Calculated properties

1. monoclinic hafnium(IV) oxide (P2₁/c, monoclinic), Sr-Li pair (Sr(Hf)–Liᵢ), spin magnetic moments of 1 and 0 μB in charge states +2 and +1, respectively: HSE06 (remark: the carrier changes its orbital on the way; the host also self-traps holes; from an extrapolated curve; such barriers missed their lab check, and real ones can be far lower) classical barrier to hole trapping by the defect in charge state +1, from configuration-coordinate curves 0.17 eV, nonradiative hole capture barrier in the Marcus approximation, charge state +1 before capture 0.18 eV
2. α-aluminum(III) oxide (R3̄c, rhombohedral), La-La pair (La(Al)–La(Al)), net charge 0 e: r2SCAN q_Bader(O) for one atom 4.2 Å from the defect center -1.62 e, q_Bader(O) for one atom 4.4 Å from the defect center -1.67 e, q_Bader(Al) for one atom 5.1 Å from the defect center 2.51 e
3. bare (100)-oriented MgO substrate, etch step PF3(g) → F (on 2 Mg) + PF2 (on 2 Mg and 1 O), with the surface's Mg-O parted (PF3 breaking its P-F bond), 1.41 nm² surface cell: r2SCAN+rVV10 (remark: not checked against measurements; the path starts from an adduct; the product is barely a minimum; the saddle covers only a later part of the step; the saddle covers only part of the step; the saddle may be that of another motion) activation energy of the reverse reaction 0.00 eV
4. oxygen vacancy (V_O) in amorphous indium lanthanum oxide with In:La = 5:1, mean over sites, Fermi level at the conduction band minimum, against ½O₂: DD-PBE0 (remark: a learned potential made the glass; not checked against measurements) formation energy of the defect in the +2 charge state 3.48 eV
5. the reaction Ni(Me-amd)2* → Ni(Me-amd)* + Me-amd* on Ni/Si-terminated NiSi(111) precovered with 5.2 Cl per nm², 1.54 nm² cell, Me-amd: N,N'-dimethylacetamidinate: harmonic transition-state theory on optB88-vdW//rev-vdW-DF2 (remark: the same calculation in rev-vdW-DF2 missed its lab check on clean surfaces' barriers; the saddle has no imaginary mode on a rigid slab; the surface itself rearranges; the layer rearranges into a higher form than its reference, and a lower one may exist; the search may have missed a lower arrangement of the layer; may be too fast, as any rise to the separated fragments isn't counted) log10 of the unblocked reaction probability per gas-surface encounter at 300 °C (no blocking by the layer) 0.0
6. amorphous indium zinc oxide with an atomic In:Zn ratio of 2:1, O atom (bonded to 2 In and 2 Zn; 3.29 Å from the defect) at an O vacancy holding one H (charge -1; as H on metal; the missing O was bonded to 2 In and 2 Zn; nearest metals Zn at 1.8 Å, In at 1.8 Å, Zn at 2.3 Å, In at 2.3 Å and Zn at 3.3 Å): r2SCAN (remark: such values missed their lab check; a learned potential made the glass; the structure isn't a minimum in HSE06; it may ionize in a larger cell; metals trap two of the electrons, and in HSE06 such forms are almost never as stable as charge +1; the sign means little, as η is near 1) ¹⁷O NMR quadrupolar coupling parameter C_Q -1.04 MHz, EFG asymmetry parameter η 0.93
7. bromine adatom on silicon (111) whose top-layer atoms each carry one hydrogen atom, adsorbate loading of 0.87 per nm²: rev-vdW-DF2//r2SCAN+rVV10 (remark: not checked against measurements) binding energy to the surface (negative if bound) -1.04 eV, E_ad referenced to 0.5 Br₂ 0.20 eV
8. gas-phase dissociative ionization e⁻ + Al(CH2Ph)Cl2 → AlCl2⁺ + CH2Ph + 2 e⁻: CCSD(T)//ωB97X-D3(BJ) (remark: not checked against measurements) thermochemical onset at 0 K 10.89 eV
9. gaseous AlFI2, name: fluorodiiodoaluminium: G0W0@ωB97X-D3(BJ)//ωB97X-D3(BJ) (remark: not checked against measurements) binding energy of the occupied level numbered 8 from the HOMO, degenerate sets counted once 21.6 eV, binding energy of the occupied level numbered 9 from the HOMO, degenerate sets counted once 36.4 eV
10. hydroxyl-covered hexagonal La₂O₃(0001) bearing 10.0 OH groups per square nanometer, N atom (in C8H20N2OTa; bonded to 2 C and Ta) of the adsorbed product of the step O-Ta(NtBu)(NEt2)2* + H2O → O-Ta(NtBu)(NEt2)(OH)* + HNEt2 (earlier: Ta(NtBu)(NEt2)3 binds at O-H and loses NEt2 as HNEt2), coverage = 0.83/nm2: HSE06 ΔSCF on r2SCAN+rVV10 geometries (remark: not checked against measurements; one of several forms of this termination; the surface is metastable, as it has a lower form; the product may have lower forms; a little less sure, as it converged slowly) N 1s binding energy shift with respect to N bonded to 2 C and Ta in gas-phase TBTDET -1.43 eV
11. adsorbed SiH₂Br₂ on ZrSi₂(021) (axes c < a < b) with Si termination: detailed balance with unit sticking on rev-vdW-DF2 (remark: this method missed its lab check on binding energies) log₁₀ of the desorption rate coefficient in s⁻¹ at 200 °C 11.5, log₁₀ of the desorption rate coefficient in s⁻¹ at 300 °C 12.3, log₁₀ of the desorption rate coefficient in s⁻¹ at 400 °C 12.9
12. MgZnO2 (Pmc21) with W on 12.5% of the Zn sites (2.6×10²¹ cm⁻³), ordered alloy, periodic array of neutral dopants, at the undoped r2SCAN lattice, site symmetry m, no spin-orbit coupling: LAK on r2SCAN geometries (remark: not checked against measurements; the host is distorted throughout the cell; another form is close in energy, and other methods may prefer it; the conduction band edge is ill-defined) doping-induced shift of the lowest sublevel of the split conduction band edge (majority spin) -1.679 eV, spectral weight of the lowest majority-spin level of the split conduction band minimum 32 %, doping-induced conduction band edge shift ΔE_c for the second split level from the bottom (majority spin) -0.392 eV, second-lowest split CB-edge level spectral weight, majority spin 7 %, shift on doping of the third-lowest level of the split conduction band edge (majority spin) 1.433 eV, majority-spin weight of the third-lowest level split from the CBM 45 %
13. near-interfacial O_i defect in an a-Al₂O₃/a-SiO₂ stack, 5.5 Å into the amorphous SiO2 from interface 1, bonded to 2 Si at charge +1, bonded to 2 Si at charge -2, Fermi level at the VBM of amorphous Al2O3, against O2 molecules: HSE06 (remark: one site in one model; includes a wider rearrangement of the stack; the defect moves or rebonds away from this site; its depth differs with its charge; not checked against measurements) formation energy, charge state -1 3.24 eV
14. layered hexagonal (held flat) Zn0.67Mg0.33O with S on 4.17% of the anion sites, stress-free, one quasi-random Zn32Mg16O46S2 cell: r2SCAN+rVV10 effective CN of S 4.9, mean bond length around S 2.278 Å
15. H interstitial near where pseudomorphic Al₀.₅Ga₀.₅N meets the (0001) face of GaN, depth 6.3 Å in Al₀.₅Ga₀.₅N from interface 1, GaN Ga-face (0001) contacting Al₀.₅Ga₀.₅N, coordination 1 Ga + 1 N (q = +1) and 2 Al + 1 Ga (q = -1): HSE06 (remark: one site in one model; the H stays a proton, with its electrons on the stack's own atoms; this method missed its lab check) isotropic hyperfine coupling constant A_iso of the 69Ga nucleus with the most spin density, charge state 0 2144.9 MHz
16. fluorinated (010)-oriented beta-phase Ga₂O₃, fluorine areal density 11.6×10¹⁴ cm⁻², ligand transfer F* + AlCl(CH3)2 → Cl* + AlF(CH3)2, which hands Cl to a top Ga atom (originally bonded to 3 F and 2 O), 1.37 nm² surface cell: RPBE//r2SCAN+rVV10 (remark: not checked against measurements; the surface is metastable, as it has a lower form) adsorption energy before reaction (negative if bound) -0.75 eV, energy of reaction from the isolated reactants to the adsorbed products, without desorption -0.77 eV
17. gaseous SiF2ClBr, name: bromochlorodifluorosilane: G0W0@ωB97X-D3(BJ)//ωB97X-D3(BJ) binding energy of the occupied level numbered 1 from the HOMO, degenerate sets counted once 11.9 eV, binding energy of the occupied level numbered 2 from the HOMO, degenerate sets counted once 13.2 eV, binding energy of the occupied level numbered 3 from the HOMO, degenerate sets counted once 13.3 eV, binding energy of the occupied level numbered 4 from the HOMO, degenerate sets counted once 14.0 eV, binding energy of the occupied level numbered 5 from the HOMO, degenerate sets counted once 15.8 eV, binding energy of the occupied level numbered 6 from the HOMO, degenerate sets counted once 16.3 eV
18. Hf₀.₅Zr₀.₅O₂ in the monoclinic P21/c structure with 3.12% O-site vacancies, uncompensated, in-plane lattice fixed to the polar phase's (001) plane at -2% biaxial strain, most stable orientation of this phase, one Hf₁₆Zr₁₆O₆₂ special quasirandom structure: r2SCAN+rVV10 (remark: not checked against measurements) average low-frequency dielectric constant at constant strain 17.9, out-of-plane static permittivity at fixed strain, long axis along the film normal and twofold axis in plane 15.4, tr(ε_∞)/3 5.17, smallest principal static relative permittivity, strain-clamped 15.2, median principal value of the static relative permittivity tensor, constant strain 18.6, greatest principal value of the static relative permittivity tensor at zero strain change 20.1
19. amorphous indium zinc oxide with an atomic In:Zn ratio of 1:2, In atom (bonded to 5 O; 3.73 Å from the defect) at an O vacancy (charge +2; the missing O was bonded to 2 In and 2 Zn; nearest metals Zn at 2.1 Å, Zn at 2.3 Å, In at 2.4 Å, In at 2.4 Å and Zn at 2.8 Å): r2SCAN (remark: such values missed their lab check, which had only other elements; a learned potential made the glass; includes a lasting rearrangement of the glass) C_Q(¹¹⁵In) -150 MHz, EFG asymmetry parameter η 0.58
20. titanium diboride (P6/mmm, hexagonal), dissolved Ir, chemical potentials bounded by the elemental phases or spontaneous vacancy formation, competing compounds not considered: optB86b-vdW on r2SCAN geometries (remark: the same calculation in r2SCAN missed its lab check; may not be converged with the cell's size; this route is in doubt) Q (V_Ti mechanism, equilibrium, Ti-rich, from the most stable site) 10.33 eV, equilibrium E_a for Ti-vacancy-assisted diffusion from the ground-state site, B-rich 6.65 eV
21. CHCN adsorbed on the Co/Si termination of CoSi₂(110): rev-vdW-DF2 q_Bader(ads) -1.35 e, Δφ on adsorption at 1.21 nm² per adsorbate -0.32 eV, highest harmonic vibrational frequency of the adsorbate 3045 cm^-1
22. amorphous phase of In-Ga-Zn-O with 2:3:1 cation stoichiometry, Ga atom (bonded to 6 O; to 5 O without the defect; 2.05 Å from the defect) at an O vacancy (charge +2; the missing O was bonded to 1 In, 2 Ga and 1 Zn; nearest metals In at 2.0 Å, Ga at 2.0 Å, Zn at 2.2 Å, Ga at 2.4 Å and Ga at 3.4 Å): r2SCAN (remark: such values missed their lab check; a learned potential made the glass; includes a lasting rearrangement of the glass) ⁷¹Ga QCC (C_Q) 10.6 MHz, EFG asymmetry parameter η 0.47
23. amorphous In-Ga-Zn oxide (In:Ga:Zn = 4:1:1), O atom (bonded to 2 In and 1 Ga; 3.57 Å from the defect) at an O vacancy holding one H (charge -1; as H on metal; the missing O was bonded to 2 In, 1 Ga and 1 Zn; nearest metals In at 1.7 Å, Ga at 1.8 Å, Zn at 2.3 Å, In at 2.5 Å and Zn at 3.8 Å): HSE06 on r2SCAN geometries (remark: such values missed their lab check; a learned potential made the glass; metals trap two of the electrons, and in HSE06 such forms are almost never as stable as charge +1) ¹⁷O NMR quadrupolar coupling parameter C_Q 4.91 MHz
24. transition state of the gas-phase protolysis NbH3Cp2 + HI → NbH2Cp2I + H2, on the singlet potential energy surface: ωB97X-D3(BJ) r_H–H (bond being formed) 0.77 Å, Mayer bond index of the incipient H–H bond 0.82